{"formula": "C₈H₁₅NO₆", "sg": "P1, no. 1", "xc": "r²SCAN+rVV10", "average C Bader charge [e]": 0.69, "average H Bader charge [e]": 0.21, "average O Bader charge [e]": -1.24, "average N Bader charge [e]": -1.15}
{"formula": "EuNiAl4Si2", "sg": "P4/mmm", "xc": "r²SCAN", "Eu 5d projected DOS at the Fermi level (states/eV per Eu atom)": 0.26, "Eu 4f projected DOS at the Fermi level (states/eV per Eu atom)": 0.25, "Ni 3d projected DOS at the Fermi level (states/eV per Ni atom)": 0.14, "Al 3p projected DOS at the Fermi level (states/eV per Al atom)": 0.12, "Si 3p projected DOS at the Fermi level (states/eV per Si atom)": 0.20}
{"formula": "C₁₅H₁₇BrO₃S", "sg": "P-1, no. 2", "xc": "r²SCAN+rVV10", "EFG V_zz (S) [×10²¹ V/m²]": -2.75, "S quadrupolar asymmetry parameter η_Q": 0.50, "magnitude of the S quadrupole coupling constant [MHz]": 4.62, "highest S NQR frequency [MHz]": 2.40, "EFG V_zz (Br) [×10²¹ V/m²]": 73.4, "Br quadrupolar asymmetry parameter η_Q": 0.06}
{"formula": "zinc tungsten fluoride ZnWF₆", "sg": "R-3, no. 148", "xc": "r²SCAN+U", "total magnetic moment per atom [μB/atom]": 0.25}
{"formula": "NbCo4Ir", "sg": "F-43m", "xc": "r²SCAN", "log-log slope of magnetic moment versus volume": 0.79, "bulk modulus [GPa]": 242}
{"formula": "YIr₂Al₉ intermetallic", "sg": "I4₁/amd, no. 141", "xc": "r²SCAN", "unscreened Drude ħω_p [eV]": 2.38, "smallest principal value of unscreened ħω_p [eV]": 2.02, "lowest plasmon energy [eV]": 17.58, "percentage of solar radiation absorbed by an opaque slab [%]": 39, "visible light transmittance of a 10 nm film [%]": 16, "width of the hyperbolic frequency range [eV]": 0.00}
{"formula": "Br2 I1 Mn1", "sg": "Cm, no. 8", "xc": "HSE", "maximum magnitude of the atomic-sphere moment μ(Mn) [μ_B]": 4.18, "maximum magnitude of the atomic-sphere moment μ(I) [μ_B]": 0.27}
{"formula": "Ta2O5", "sg": "Pbam", "xc": "r²SCAN", "shear modulus G [GPa]": 22.2, "Young's modulus E [GPa]": 50.2, "Poisson ratio": 0.13, "ρ [g/cc]": 6.06, "bulk modulus [GPa]": 21.3, "A_U": 10, "experiment": "Ta2O5 (phase not stated): shear modulus 58 GPa (effective C44 of textured sputtered film, surface acoustic waves), Young's modulus 140 GPa (deposited film), Poisson's ratio 0.23 (deposited film), density 8.2 g/cm³ (given as specific gravity)"}